Calculated properties

In2B2PAsSb2 in Amm2, orthorhombic was studied in r2SCAN, where its ρ equals 5.553 g/cm^3, its mean nearest-neighbor separation equals 2.231 angstrom, its lattice parameter along the a axis equals 4.000 angstrom, its b-axis lattice constant equals 6.582 angstrom, its cell parameter along the c axis equals 13.65 angstrom and its mean distance between the boron site and the 4 closest atoms equals 2.188 angstrom.